DFT results

RbTb2CuS4 (Cmcm) by r2SCAN → effective mass of holes in the a direction 0.52 m_e, c-axis hole effective mass 1.7 m_e, mh* along b 5.3 m_e
PbMg(SO4)2 (C2/m) by r2SCAN → mh* along b 1.8 m_e, hole effective mass mh* at 20° to the [10−1] axis 3.2 m_e, hole effective mass mh* at 21° from the (001) normal 6.6 m_e
monoclinic As3Cd2Ge2P (C2) by r²SCAN+rVV10 → m* of holes at 15° from the normal to (100) 0.12 m_e, mh* along b 0.40 m_e, hole effective mass mh* at 15° from [001] 0.41 m_e
orthorhombic Br4CdCsRb (Ama2) by r²SCAN+rVV10 → c-axis hole effective mass 4.2 m_e, effective mass of holes in the a direction 5.2 m_e, mh* along b 5.3 m_e